According to HSE, rhombohedral As3BGa4Sb2 (R3m) (in the Al4BAs3Sb2 lattice) has a N(E) within ~0.2 eV of EF of 0.037 states/eV per atom.

According to LDA+SOC, tetragonal CoSn2 (I4/mcm) (+2.4% [100] uniaxial strain) has a N(E) within ~0.2 eV of EF of 0.507 states/eV per atom.

According to HSE, tetragonal CrHf4W (P4/mmm) has a N(E) within ~0.2 eV of EF of 0.677 states/eV per atom, a spin polarization around the Fermi energy of -15.78 % and a largest single-site spin moment (m_max) of 3.643 Bohr magnetons.

According to HSE12s, CaIr2B2 (Fddd) has a N(E) within ~0.2 eV of EF of 0.104 states/eV per atom.

According to TASK, VMoSi2C4 (P3m1) (at 4 GPa) has a N(E) within ~0.2 eV of EF of 0.388 states/eV per atom.

At the SG4 level, tetragonal AgGa3 (P4/mmm) shows a N(E) within ~0.2 eV of EF of 0.332 states/eV per atom.

According to WC, cubic Ag2AlLa (Fm-3m) has a N(E) within ~0.2 eV of EF of 0.430 states/eV per atom and an avg. Fermi velocity vF of 5.386 10⁵ m/s.

According to r2SCAN+D3(BJ), hexagonal Pt2ScZn3 (P6/mmm) (biaxially strained by +0.5% in the (0001) plane) has a N(E) within ~0.2 eV of EF of 0.527 states/eV per atom, an energy relative to the unstrained structure of 0.660 meV/atom and a half-trace of the in-plane stress tensor (compression negative) of 1.238 GPa.